Simulation summary

borophosphosilicate glass with three B and two P to 14 Si (modelled as Si28B6P4O75), reaction P-O + HBr → P-Br + H-O of one molecule with one P-O bond, at one 1.58 Å bond picked as typical, with the attacked P bonded to 4 O, and the leaving O to 1 B and 1 P at an angle of 140° to the bond, at the transition state by r2SCAN+rVV10 (remark: the glass is a bond-switching model; the highest of 2 saddles) => Bader charge of the attacked P 3.24 e, Bader charge of the leaving O -1.44 e, Bader charge of the molecule's Br -0.32 e, Bader charge of the transferred H 0.63 e